## AlH(dmap) adsorbed on Al-terminated Ni2Al3(10-11), dmap: 1-dimethylamino-2-propoxide
rev-vdW-DF2 results
nearest-neighbor distance from adsorbate Al to surface Al: 2.48 Å
shortest Al-Ni distance (adsorbate Al, surface Ni): 2.98 Å
shortest O-Al distance (adsorbate O, surface Al): 1.90 Å
shortest H-Al distance (adsorbate H, surface Al): 1.78 Å
longest C–C bond in the adsorbed species: 1.53 Å
internal Al-O bond length of the adsorbate: 1.88 Å

## Al(C2H5)2(EtCp) adsorbed on Al-terminated NiAl(100)
rev-vdW-DF2 results
remark: an adsorbate's ring lies on the surface, and has nearly left its metal; some starts fell apart, so it may be short-lived
nearest-neighbor distance from adsorbate Al to surface Al: 2.65 Å
shortest C-Al distance (adsorbate C, surface Al): 2.03 Å
max. Al-C bond length (adsorbate): 2.44 Å
longest C–C bond in the adsorbed species: 1.57 Å